First-principles data

| Formula | Space group | Functional | Result |
|---|---|---|---|
| Ta4W | R-3m | OFR2 | volume 17 Å³ per atom |
| NaGaSbH | P3m1 | HSE06 | computed band gap 1.4 eV |